[HSE06 at r2SCAN's lattice] IGZO (InGaZnO4) (P2/m), Si-Al pair (Si_{Ga}–Al_{Ga}), Ga and Zn ordered in rows, charge +1, C1 but nearly Cs symmetry, local vibrational mode: the 2nd highest of 6 (remark: its lab check passed, but had no case like this): vibrational frequency in the harmonic approximation = 858 cm⁻¹
[PBEsol] hydroxyl-terminated α-Al2O3(0001) (15.3 μ-OH/nm²), band of the symmetric Si-C stretch of CH3 bonded to Si (mixed with the skeletal bend at Si bonded to two C, N and O; one mode per cell) at the reacting site after the step O-H* + SiMe2(NMe2)2 → O-SiMe2(NMe2)* + HNMe2, 1.4 nm² surface cell (remark: such values missed their lab check in r2SCAN+rVV10; the product may have lower forms): vibrational frequency in the harmonic approximation = 666 cm⁻¹
[r2SCAN+rVV10] Si(001)-2×1 with all other surface sites capped by H, band of the rock of SiH2 bonded to Cl and Ge (one mode per cell) at the reacting site after the step SiH2Cl2(g) → SiH2Cl* + Cl* (at the two atoms of one dimer (bare Si and bare Ge)), 2.4 nm² surface cell (remark: the product may have lower forms): vibrational frequency in the harmonic approximation = 477 cm⁻¹, ω_harm (D in place of H) = 366 cm⁻¹
[HSE06] α-germanium, O-O pair (O_{i}–O_{i}), at the measured lattice, charge 0, Cs symmetry, local vibrational mode: the 2nd highest of 4, shared by the defect's O and O: harmonic mode frequency ω (64-site supercell, Brillouin zone sampled at one point) = 781 cm⁻¹
[r2SCAN] monoclinic ZrO2 (P21/c), interstitial H next to interstitial H, charge 0, C1 symmetry, local vibrational mode: the highest of 4, mainly a stretch of H-H: vibrational frequency in the harmonic approximation = 4257 cm⁻¹, harmonic vibrational frequency of the doubly deuterated defect (both H → D) = 3012 cm⁻¹
[r2SCAN] carbon (C) (Fd-3m), H-N pair (H_{i}–N_{C}), charge 0, C3v symmetry, local vibrational mode: the highest of 2, mainly a stretch of C-H: vibrational frequency in the harmonic approximation = 3359 cm⁻¹, harmonic frequency with the defect's H replaced by D = 2450 cm⁻¹, ω_harm (one ¹²C → ¹³C, 1.04 Å from defect H) = 3352 cm⁻¹
[PBEsol] hydroxylated monoclinic HfO2(-111), with 2.3 terminal OH and 2.3 bridging OH per nm², band of the skeletal bend at W bonded to five F and two O (mixed with the Hf-F stretch of F bonded to Hf and W; skeletal bend at Hf bonded to F and six O; the 2nd highest in wavenumber of 3 such; 3 modes per cell) at the reacting site after the step O-H* + WF6 → O-WF5* + HF, 1.3 nm² cell (remark: such values missed their lab check in r2SCAN+rVV10; the product may have lower forms; less sure, as it couples to atoms that were held): intensity-weighted mean harmonic frequency = 410 cm⁻¹
[PBEsol] a-SiO2 with 4.1 surface OH sites per nm², band of the bend of OH bonded to Si (mixed with the Si-O stretch of OH bonded to Si; motion of the slab's own bonds; the higher in wavenumber of 2 such; one mode per cell) at the reacting site before the step O-H* + SiMe3Cl → O-SiMe2Cl* + CH4, 1.5 nm² surface cell (remark: such values missed their lab check in r2SCAN+rVV10; one small patch, and a learned potential made the glass; less sure, as it couples to atoms that were held): vibrational frequency in the harmonic approximation = 852 cm⁻¹
[r2SCAN] HfZrO4 (Pc), Si on Hf's site, polar orthorhombic phase, Hf and Zr in alternate (001) planes, charge 0, C1 symmetry, local vibrational mode: the 3rd highest of 3, mostly of atoms other than the defect's Si (remark: its lab check passed, but had no case like this; the structure may be metastable in r2SCAN): vibrational frequency in the harmonic approximation = 852 cm⁻¹, harmonic LVM frequency ω with ³⁰Si instead of ²⁸Si as the defect Si atom = 851 cm⁻¹
[rev-vdW-DF2] β-Si3N4(0001) with 6.0 NH2 and 6.0 NH per nm², band of the symmetric N-H stretch of weakly hydrogen-bonded NH2 bonded to Si (4 modes per cell) at the reacting site before the step N-MoF5* + N2H4 → N-MoF4(NHNH2)* + HF (earlier: MoF6 binds at N-H and loses F as HF; one surface proton had also moved), 1.5 nm² cell (remark: such values missed their lab check in r2SCAN+rVV10): intensity-weighted mean harmonic frequency = 3413 cm⁻¹
[HSE06 at r2SCAN's lattice] β-gallium(III) oxide, H-S pair (H_{i}–S_{O}), charge +1, at a 3-fold site of O, C1 symmetry, local vibrational mode: the 2nd highest of 2, a bend or wag of H across its bond to O (remark: the structure may be metastable in r2SCAN): vibrational frequency in the harmonic approximation = 1009 cm⁻¹
[HSE06 at r2SCAN's lattice] wurtzite gallium nitride (P63mc), Li-Ca pair (Li_{Ga}–Ca_{Ga}), charge -2, Cs symmetry, local vibrational mode: the 2nd highest of 5 found about its light atoms, mainly a stretch of N-Li, in a phonon gap (remark: its lab check passed, but had no case like this; the defect has a further local mode, which wasn't calculated; further local modes may be missing): vibrational frequency in the harmonic approximation = 457 cm⁻¹
[PBEsol] Ru(0001), with a full layer of H in fcc hollows, band of the up-and-down vibration of H bonded to three Ru (16 modes per cell), 1.0 nm² surface cell (remark: such values missed their lab check in r2SCAN+rVV10): intensity-weighted mean harmonic frequency = 1190 cm⁻¹
[ωB97X-D3(BJ)] gaseous POI2, name: diiodooxophosphorus: harmonic vibrational wavenumber (mode 1 of 6, in increasing order) = 83 cm⁻¹, harmonic vibrational wavenumber (mode 2 of 6, in increasing order) = 205 cm⁻¹, harmonic vibrational wavenumber (mode 3 of 6, in increasing order) = 234 cm⁻¹, harmonic vibrational wavenumber (mode 4 of 6, in increasing order) = 330 cm⁻¹, harmonic vibrational wavenumber (mode 5 of 6, in increasing order) = 424 cm⁻¹, harmonic vibrational wavenumber (mode 6 of 6, in increasing order) = 1261 cm⁻¹
[r2SCAN+rVV10] otherwise H-covered 4H-SiC(000-1) with bilayer steps, band of the umbrella of SiH3 bonded to Si (one mode per cell) at the reacting site after the step SiH4(g) → SiH3* + H* (at an atom of a step's edge and the lower terrace's nearest (bare Si and bare C); with very narrow terraces), 2.6 nm² surface cell (remark: the product may have lower forms): vibrational frequency in the harmonic approximation = 892 cm⁻¹, ω_harm (D in place of H) = 666 cm⁻¹
[PBEsol at r2SCAN's lattice] wurtzite AlN (P63mc), O on N's site next to interstitial H, charge 0, Cs symmetry, local vibrational mode: the 2nd highest of 3: vibrational frequency in the harmonic approximation = 1469 cm⁻¹
[ωB97X-D3(BJ)] gaseous ReO2F⁻, doublet, anion of: fluorodioxorhenium: harmonic vibrational wavenumber (mode 1 of 6, in increasing order) = 174 cm⁻¹, harmonic vibrational wavenumber (mode 2 of 6, in increasing order) = 186 cm⁻¹, harmonic vibrational wavenumber (mode 3 of 6, in increasing order) = 286 cm⁻¹, harmonic vibrational wavenumber (mode 4 of 6, in increasing order) = 601 cm⁻¹, harmonic vibrational wavenumber (mode 5 of 6, in increasing order) = 927 cm⁻¹, harmonic vibrational wavenumber (mode 6 of 6, in increasing order) = 1028 cm⁻¹
[RPBE at r2SCAN's lattice] periclase (magnesium oxide), interstitial H, charge -1, Td symmetry, local vibrational mode: the only one, 3-fold degenerate: vibrational frequency in the harmonic approximation = 1714 cm⁻¹
[RPBE at r2SCAN's lattice] fluorite calcium fluoride, H-O pair (H_{i}–O_{F}), charge 0, C3v symmetry, local vibrational mode: the 2nd highest of 2, a bend or wag of H across its bond to O, 2-fold degenerate: vibrational frequency in the harmonic approximation = 790 cm⁻¹
[ωB97X-D3(BJ)] gaseous TaFCl2⁻, doublet, anion of: dichlorofluorotantalum: harmonic vibrational wavenumber (mode 1 of 6, in increasing order) = 40 cm⁻¹, harmonic vibrational wavenumber (mode 2 of 6, in increasing order) = 63 cm⁻¹, harmonic vibrational wavenumber (mode 3 of 6, in increasing order) = 116 cm⁻¹, harmonic vibrational wavenumber (mode 4 of 6, in increasing order) = 317 cm⁻¹, harmonic vibrational wavenumber (mode 5 of 6, in increasing order) = 336 cm⁻¹, harmonic vibrational wavenumber (mode 6 of 6, in increasing order) = 632 cm⁻¹